Calculations on a surface Y atom (bonded to 6 O, and to Cl of the adsorbate; 1.2 Å below the adsorbate-free surface's top heavy atom) beside the adsorbed product of the step O-H* + HfCl4 → O-HfCl3* + HCl on hydroxylated bixbyite Y2O3(111), with 3.1 bridging OH per nm² (coverage 0.52 per nm²) with HSE06 ΔSCF on r²SCAN+rVV10 geometries (remark: its lab check passed, but had no case like this; the product may have lower forms; less sure for a transition metal in a compound) yield an Y 3d5/2 binding energy shift relative to the substrate peak of 0.78 eV.

With HSE06 ΔSCF on r²SCAN+rVV10 geometries, we obtain for a Y atom (in Cl3H2HfO2Y; bonded to 2 O, and to 4 O of the surface) of the adsorbed product of the step Y-O-H* + HfCl4 → Y-O-HfCl3* + HCl (earlier: YCp3 binds at O-H and loses Cp as CpH, then H2O replaces the grafted group's Cp with OH, releasing CpH (twice)) on α-cristobalite SiO2 (101) with silanol number αOH = 4.9 nm⁻² (single silanols) (coverage 0.61 × 10¹⁴ cm⁻²) (remark: not checked against measurements; one OH had gained or lost an atom beforehand, which the equation doesn't show; the product may have lower forms; less sure for a transition metal in a compound) a core-level Y 3d5/2 binding-energy shift (relative to Y bonded to 15 C in gaseous YCp3) of 1.04 eV.